aqueous species Ce(H3SiO4)2(H2O)6⁺, square antiprismatic, doublet, ligand bound by 2 O, protonated at O ×6; ligand, in any protonation state: silicate
functional: ωB97M-V/SMD//B3LYP-D4 with no outer waters
intrinsic atomic orbital charge on Ce: 1.41 e
mean intrinsic atomic orbital charge per H3SiO4 ligand: -0.55 e
mean intrinsic atomic orbital charge per water ligand: 0.12 e
intrinsic atomic orbital charge on the most positive H: 0.426 e
spin population on Ce: 1.01